DFT results

[DFT-r2SCAN] titanium trialuminide in I4/mmm, Y diffusion via vacancies, substitutional on the Al site, paired with V_Al: Y magnetic moment at the saddle point = 0.1 Bohr magnetons, relaxation volume ΔV_rel at the transition state = 14.2 Å^3, closest Y-Al contact in the saddle-point configuration = 2.81 Å, closest Y-Ti contact in the saddle-point configuration = 2.81 Å